First-principles data

## La<sub>2</sub>TeS<sub>2</sub> (No. 164)
r2SCAN+rVV10 results
isochoric specific heat at 298 K: 0.251 J/(g K)

## Ca2SiO4 (P21/c)
DFT (r2SCAN) results
isochoric specific heat at 298 K: 0.731 J/(g K)

## AuOCl (No. 148)
DFT (r2SCAN) results
isochoric specific heat at 298 K: 0.249 J/(g K)

## SnAlAgTe<sub>4</sub> (No. 82)
r2SCAN+rVV10 results
isochoric specific heat at 298 K: 0.219 J/(g K)

## CaTaO2N (Pmc21)
DFT (r2SCAN) results
isochoric specific heat at 298 K: 0.365 J/(g K)

## CaCrP2O7 (P-1)
r2SCAN+U results
isochoric specific heat at 298 K: 0.679 J/(g K)

## Ba3SrTe4 (Cmmm)
r2SCAN+rVV10 results
isochoric specific heat at 298 K: 0.195 J/(g K)

## TaAgCaS<sub>4</sub> (No. 63)
r2SCAN+rVV10 results
isochoric specific heat at 298 K: 0.347 J/(g K)